Calculated properties

compound  symmetry  method  result
C18H22As2O4  P-1  HSE06+D3  computed VBM–CBM gap 3.60 eV
hexagonal CuPt5  #189  SevenNet-l3i5 (machine-learned potential)  polycrystalline shear modulus in the Voigt-Reuss-Hill approximation 49.58 GPa; Young's modulus (Voigt–Reuss–Hill average) 137.7 GPa; elastic stiffness coefficient c11 291.7 GPa; elastic stiffness coefficient c12 188.3 GPa; elastic stiffness coefficient c13 147.2 GPa; elastic stiffness coefficient c33 303.9 GPa
C4H10F4PbS2  P21/c  GW (G0W0 from r2SCAN)  computed VBM–CBM gap 5.14 eV
cubic Ba4P2S  #227  DFT (PBEsol)  hole eff. mass (directional harmonic avg.) 1.626 m_e; polycrystalline shear modulus in the Voigt-Reuss-Hill approximation 5.68 GPa; Young's modulus (Voigt–Reuss–Hill average) 16.06 GPa; elastic stiffness coefficient c11 33.82 GPa; elastic stiffness coefficient c12 28.91 GPa